Simulation summary

formula & space group & system & method & remark & result \\
\hline
gaseous Ga(NEtMe)2 & - & name: bis(ethylmethylamido)gallium & r2SCAN-D4//ωB97X-D3(BJ) & not checked against measurements & vertical IP 6.74 eV; IP_ad 5.89 eV; VEA 0.92 eV; adiabatic electron affinity E$_{ea}$ 1.58 eV; anion vertical detachment energy 1.79 eV \\
a free-standing (011) film of 7 cation layers cut from antipolar orthorhombic (Pbca) Hf0.5Zr0.5O2 & - & indexed on a 10.0 × 5.2 × 5.1 Å cell, Hf and Zr in alternate planes, bare & PBEsol on r2SCAN+rVV10 geometries & not checked against measurements & E$_{surf}$ (mean of both faces) 1.70 J m⁻²; energy above the bulk monoclinic (P21/c) polymorph 594.5 meV per cation; relative energy of the parent bulk polymorph, referenced to bulk monoclinic P21/c 40.9 meV per cation; absolute electrostatic potential energy difference between the vacuum regions on either side of the slab 0.03 eV \\
Si(100)-(2×1), with one F on each dimer atom & - & reacted N2O (split into N2 (with no bond to the surface) and O (on Si)), coverage 0.85 per nm² & r2SCAN on r2SCAN+rVV10 geometries & other products may be lower & vacuum level (VL) shift due to the adsorbate, referenced to the adsorbate-free surface -0.10 eV \\
gas-phase dissociative ionization e⁻ + Fe(C2Me2)(CO)3 → Fe(CO)3⁺ + MeC≡CMe + 2 e⁻ & - & C2Me2: 2-butyne & ωB97M-V//ωB97X-D3(BJ) & not checked against measurements; far from the other functionals & minimum energy thermochemically required for the reaction at 0 K 8.25 eV \\
monoclinic Ga$_9$Rh$_2$ & Pc, #7 & r2SCAN structure, axes b < a < c & r²SCAN & - & average carrier speed at the Fermi level 5.53 ×10⁵ m/s \\
*SiH$_2$F$_2$ → *SiH$_2$F + *F over Mo(321) & - & - & rev-vdW-DF2 & it probably has a faster way to split; further bonds break past the saddle & F-Si bond length in the transition state (breaking bond) 2.30 Å; rigid-slab imaginary frequency at the first-order saddle point, given as a positive number 207 cm-1; q$_{ads}$(TS), net Bader charge -1.02 e; zero-point energy correction to the forward activation energy -0.01 eV \\
TiN(100) (clean surface) & - & reaction [C2H3O2]* + Ru(C6H6)(chd) → [C2H3O2]Ru(C6H6)* + chd (Ru(C6H6)(chd) = (benzene)(1,3-cyclohexadiene)ruthenium) at a full inhibitor layer of acetic acid (bound by AcOH → C2H3O2* + ½ H2; 5.6 per nm²), 1.78 nm² cell & rev-vdW-DF2//r2SCAN+rVV10 & not checked against measurements; a higher saddle may lie on the way; from a constrained structure, not a true saddle; the constraint may raise the top & TS energy relative to separated reactants 4.12 eV; surface reaction barrier starting from the adsorbed state 4.56 eV \\
amorphous In-Zn oxide (In:Zn = 5:1) & - & O atom (bonded to 3 In at 2.00 to 2.09 Å), defect-free, quenched sample 2 & r2SCAN with semicore states & such values missed their lab check; a learned potential made the glass & oxygen-17 quadrupolar coupling C_Q 4.40 MHz \\
hydroxylated m-ZrO$_2$($\bar{1}$11) slab carrying 4.5 bridging OH per nm² & - & reaction O-[C6H11]* + Ru(EtCp)2 → O-Ru(EtCp)* + [C6H11]EtCp* (Ru(EtCp)2 = bis(ethylcyclopentadienyl)ruthenium) at a full inhibitor layer of 3-hexyne (bound by hexyne + H* → C6H11*; 3.0 per nm²), 1.33 nm² cell & HSE06-D3(BJ)//r2SCAN+rVV10 & not checked against measurements; from a constrained structure, not a true saddle & TS energy relative to separated reactants 7.85 eV; surface reaction barrier starting from the adsorbed state 8.55 eV \\
aqueous equilibrium [MoO3(OH)]⁻ + C4H6O6 ⇌ [MoO2(C4H4O6)(OH)(H2O)]⁻ & - & ligand, in any protonation state: L-tartrate & r2SCAN-D4/SMD//B3LYP-D4 with 12 explicit outer waters & not checked against measurements, and ωB97M-V/SMD's mean absolute error on binding constants is 1.8 log units & decadic logarithm of K$_{eq}$ at 25 °C 1.1 \\
an isolated pair of neutral Cr and Ru atoms & - & lowest electronic state found, spin-unrestricted & scalar-relativistic r2SCAN & - & number of spin-up minus spin-down electrons with the atoms 0.6 Å apart 4; number of spin-up minus spin-down electrons with the atoms 0.7 Å apart 2; number of spin-up minus spin-down electrons with the atoms 0.8 Å apart 2; number of spin-up minus spin-down electrons with the atoms 0.9 Å apart 2; number of spin-up minus spin-down electrons with the atoms 1 Å apart 2; number of spin-up minus spin-down electrons with the atoms 1.1 Å apart 2 \\
the reaction Ru(dmpd)2* → Ru(CH3C(CH)CHC(CH2)CH3)(dmpd)* + H* on Ru(10-15) & - & dmpd: 2,4-dimethylpentadienyl & harmonic transition-state theory on RPBE//rev-vdW-DF2 & - & log10 of the rate constant of the forward reaction in s⁻¹ at 200 °C 13.0; log10 of the rate constant of the forward reaction in s⁻¹ at 300 °C 13.1; log10 of the rate constant of the forward reaction in s⁻¹ at 400 °C 13.1; log10 of the reverse rate constant in s⁻¹ at 300 °C, per site at unit coverages -1.4; log10 of the reactive sticking coefficient at 300 °C 0.0 \\
cubic AlPt & P2$_1$3, #198 & off-center substitutional O at the Al site & r²SCAN & - & relaxation volume in a 216-site supercell 2.9 Å^3; minimum interatomic distance between the defect atom and Al 1.79 Å; O defect-atom offset from the site center, Δr 1.45 Å; Bader charge of the O defect atom -1.40 e \\
W native oxide, modeled as a-WO$_3$ with 4.1 OH/nm² & - & reaction O-H* + HfCl4 → O-HfCl3* + HCl at a full inhibitor layer of bis(dimethylamino)dimethylsilane (bound by SiMe2(NMe2)2 + 2 H* → SiC4H13N* + C2H7N; 2.0 per nm²), less one molecule per cell,, 1.46 nm² cell, gas at 10 Pa & transition-state theory on rev-vdW-DF2//r2SCAN+rVV10 & not checked against measurements; an unconfirmed saddle; one patch of a glass that a learned potential made; with estimated vibrations & Arrhenius activation energy at 250 °C, relative to the adsorbed state 0.56 eV; log10 of the rate constant from the adsorbed state in s⁻¹ at 250 °C 7.7; log10 of the reverse rate constant in s⁻¹ at 250 °C 6.2; log10 of the reactive sticking probability at 250 °C 0.0 \\
GaCl$_3$/α-cristobalite SiO$_2$(101), surface groups: 2.4 OSiMe3 nm⁻² + 2.4 OH nm⁻² & - & coverage 0.61 per nm², intact & r2SCAN+rVV10 & not checked against measurements; distant slab atoms move, so it may depend on the cell's size; one of several forms of this termination; counts from the monomer, though the vapour can be largely dimers & E$_{slab}$+ads − E$_{slab}$ − E$_{ads}$,free -1.20 eV \\
low-density amorphous InGaZnO$_4$ (4.75 g/cm³) & - & 10 O atoms (those within 4 Å of the defect) at an O vacancy (charge +2; the missing O was bonded to 3 In; nearest metals In at 2.4 Å, In at 2.6 Å, In at 2.9 Å, Zn at 3.1 Å and In at 4.0 Å) & r²SCAN & not checked against measurements; a learned potential made the glass; without the cell's charged background, about 0.2 eV higher per unit of positive charge & mean O 1s binding energy shift in the initial-state approximation, relative to the same atoms without the defect 0.33 eV \\
amorphous In-Ga-O with In:Ga = 3:1 & - & O atom (bonded to 4 In; 3.91 Å from the defect) at interstitial H (charge -1; as a hydroxyl; nearest metals Ga at 2.5 Å, Ga at 2.5 Å, In at 2.5 Å, In at 2.6 Å and In at 2.7 Å) & HSE06 on r2SCAN geometries & such values missed their lab check; a learned potential made the glass; metals trap two of the electrons, and in HSE06 such forms are almost never as stable as charge +1 & oxygen-17 quadrupolar coupling C_Q -1.87 MHz \\
P42/nmc-phase ZrO$_2$ whose cation sites are 3.12% Ba and whose O sites are 1.56% vacant, the vacancies compensating the dopant & - & clamped to the polar phase's (001) plane at -3% biaxial strain, in its own lowest orientation, one quasi-random Zr31BaO63 cell & r2SCAN+rVV10 & - & theoretical density 6.203 g/cm³; effective frequency of the polar phonons 213 cm-1 \\
Σ83 (119)[1-10] symmetric tilt grain boundary in fcc Ag & - & - & PBEsol + Landauer transport & the same calculation in r2SCAN missed its lab check; may include another fault beside the boundary; a lower structure may exist & ASR (area-specific resistance) 0.104 fΩ m²; average electron reflection coefficient 8.23 %; specific Landauer conductance (per unit area) 0.7893 ×10¹⁵ S/m² \\
4H-CSi & P6$_3$mc, #186 & gallium on the silicon site neighboring hydrogen in an interstitial position (Ga$_{\mathrm{Si}}$–H$_{\mathrm{i}}$), 4H polytype, charge 0, C1 symmetry & r²SCAN & - & H–C bond length at the defect 1.098 Å; total spin magnetic moment 0 Bohr magnetons \\
T-phase (P42/nmc) HfO$_2$ (001) film with 6 layers of metal ions and vacuum on both sides & - & indexed on a 3.6 × 3.6 × 5.2 Å cell, at -1.5% biaxial strain, bare & r2SCAN+rVV10 & not checked against measurements; the k-mesh can miss a band edge & two-surface average ionization energy (IE) 7.88 eV; electron affinity referenced to the mean vacuum level of the two surfaces 3.54 eV; calculated band gap E$_g$ (counting any surface states) 4.35 eV \\
SiO2 on Si(001) & - & O atom (bonded to 2 Si at 1.58 to 1.81 Å with an angle of 139°; 0.0 Å from the defect's centre; 4.0 Å into the amorphous SiO2 from the interface) at an O dangling bond (backed by one Si) (charge -1; 4.0 Å into the amorphous SiO2 from the interface) in a stack & PBEsol ΔSCF on HSE06 geometries & atoms' shifts narrowly missed their lab check; one small model of the interface & O 1s XPS peak shift toward higher binding energy from the average position inside the amorphous SiO$_2$ before the defect is introduced -2.48 eV; initial-state component of the O 1s binding-energy shift, referenced to the average peak position inside the pristine a-SiO$_2$ -2.09 eV; O 1s CLS, screening part (ref. mean line inside defect-free a-SiO$_2$) -0.39 eV \\
the gas-phase dissociation InHFCl⁺ → InFCl + H⁺ & - & - & ωB97M-V//ωB97X-D3(BJ) & not checked against measurements & dissociation energy at 0 K 5.40 eV \\
monolayer CuInP$_2$S$_6$ in the CuInP$_2$S$_6$-type structure & - & at +4% biaxial strain, relaxed from a polar start, dipole pointing up & r2SCAN+rVV10 & not checked against measurements & in-plane lattice parameter a 6.330 Å; vertical distance between the topmost and bottommost atoms 3.31 Å; OOP 2D polarization (positive when pointing up) 4.470 pC/m; electrostatic potential difference (top vacuum minus bottom vacuum) 0.504 V; mean in-plane 2D stress (positive if tensile) 3.13 N/m \\